First-principles data

formula	symmetry	theory	modulus of elasticity in shear [GPa]	E-modulus [GPa]
orthorhombic YNbB4 (yttrium niobium boride)	No. 47	DFT-r2SCAN	208	475
Ni2GaO4	Pmma	DFT-r2SCAN	79	211
orthorhombic CuMnPt2O6 (copper manganese platinum oxide)	No. 65	r²SCAN+U	63	172
cubic ThPtBi intermetallic	No. 216	r²SCAN+rVV10	16	46
rhombohedral KSr2P (potassium strontium phosphide)	No. 166	DFT-r2SCAN	5	13
tetragonal NiSi3P4	No. 121	DFT-r2SCAN	70	176
SrPb4Te5	I4/mmm	r²SCAN+rVV10	25	62
rhombohedral HfAs2S2	No. 166	r²SCAN+rVV10	19	48
hexagonal YTa3O6 (yttrium tantalum oxide)	No. 189	DFT-r2SCAN	109	272
trigonal gallium vanadate	No. 152	r²SCAN+U	15	34
Ta3Tc	P4/nmm	DFT-r2SCAN	109	282
cubic NiRhIn2 intermetallic	No. 225	r²SCAN+rVV10	31	87
YGe2Si6O	R-3m	DFT-r2SCAN	67	163
tetragonal Li2AgTaTe4 (lithium silver tantalum telluride)	No. 111	DFT-r2SCAN	5	14
InBr3	R-3m	DFT-r2SCAN	3	9
tetragonal Hf2Pt2InSb (hafnium platinum indium antimonide)	No. 122	DFT-r2SCAN	68	177